Computed values

r²SCAN gives Ba2Pt3InGa4 (space group P-4m2) an avg. Bader vol. (Ba) of 24.6 Å^3, an avg. Bader vol. (Pt) of 27.0 Å^3, an avg. Bader vol. (In) of 22.2 Å^3 and an avg. Bader vol. (Ga) of 16.8 Å^3.
r²SCAN gives GaZnY (space group P-6m2) an avg. Bader vol. (Y) of 16.4 Å^3, an avg. Bader vol. (Zn) of 20.5 Å^3 and an avg. Bader vol. (Ga) of 23.3 Å^3.
r2SCAN+U predicts that FeOF (space group I41/a) has an avg. Bader vol. (Fe) of 7.8 Å^3, an avg. Bader vol. (O) of 13.1 Å^3 and an avg. Bader vol. (F) of 12.6 Å^3.
r²SCAN predicts that SnAuF (space group C2) has an avg. Bader vol. (Au) of 24.8 Å^3, an avg. Bader vol. (Sn) of 19.1 Å^3 and an avg. Bader vol. (F) of 15.0 Å^3.
r²SCAN gives GaZnAgPd (space group F-43m) an avg. Bader vol. (Pd) of 17.9 Å^3, an avg. Bader vol. (Ag) of 16.6 Å^3, an avg. Bader vol. (Zn) of 12.0 Å^3 and an avg. Bader vol. (Ga) of 13.4 Å^3.
r2SCAN+rVV10 predicts that CeLiPo2 (space group R-3m) has an avg. Bader vol. (Li) of 4.5 Å^3, an avg. Bader vol. (Ce) of 23.6 Å^3 and an avg. Bader vol. (Po) of 51.7 Å^3.
r²SCAN gives RhCoCr (space group Cmcm) an avg. Bader vol. (Cr) of 10.2 Å^3, an avg. Bader vol. (Co) of 11.7 Å^3 and an avg. Bader vol. (Rh) of 16.3 Å^3.
r2SCAN+U gives NaLiNiPO4F (space group P21/c) an avg. Bader vol. (Na) of 8.4 Å^3, an avg. Bader vol. (Li) of 3.1 Å^3, an avg. Bader vol. (Ni) of 8.8 Å^3, an avg. Bader vol. (P) of 2.8 Å^3, an avg. Bader vol. (O) of 14.9 Å^3 and an avg. Bader vol. (F) of 12.2 Å^3.
r2SCAN+rVV10 gives Tl6SI2Cl2 (space group C2/m) an avg. Bader vol. (Tl) of 31.6 Å^3, an avg. Bader vol. (S) of 29.1 Å^3, an avg. Bader vol. (I) of 45.2 Å^3 and an avg. Bader vol. (Cl) of 29.2 Å^3.
r²SCAN predicts that Ag5Cu (space group C2/m) has an avg. Bader vol. (Cu) of 13.5 Å^3 and an avg. Bader vol. (Ag) of 17.0 Å^3.
r²SCAN predicts that Zr3HfGe2 (space group Fmm2) has an avg. Bader vol. (Hf) of 20.3 Å^3, an avg. Bader vol. (Zr) of 18.1 Å^3 and an avg. Bader vol. (Ge) of 22.1 Å^3.
r2SCAN+rVV10 predicts that Ag2NiBa8 (space group C2/m) has an avg. Bader vol. (Ba) of 52.0 Å^3, an avg. Bader vol. (Ni) of 37.2 Å^3 and an avg. Bader vol. (Ag) of 45.1 Å^3.